DFT results

formula  space group  method  result
In<sub>3</sub>BP<sub>3</sub>Sb  #38  DFT-PBEsol  electron effective mass m* 0.06 m_e
Ga<sub>2</sub>AlN<sub>2</sub>P  #44  DFT-PBEsol  bulk modulus B 140 GPa
Lu<sub>2</sub>ScZrP<sub>4</sub>  #10  DFT-PBEsol  density of electronic states g(E) within roughly 0.2 eV on either side of the Fermi level 0.217 states/eV per atom; shear modulus (VRH average) 76.52 GPa; modulus of elasticity (Hill average) 186.6 GPa; polycrystalline Poisson's ratio ν (Hill average) 0.219; longitudinal wave speed c<sub>L</sub> in a polycrystal 5.647 km/s; v<sub>t</sub> (polycrystal) 3.386 km/s
CdZn<sub>2</sub>As<sub>2</sub>  #166  rVV10  wavenumber of the lowest-lying optical phonon at the Brillouin zone centre (negative if imaginary) -45.17 cm⁻¹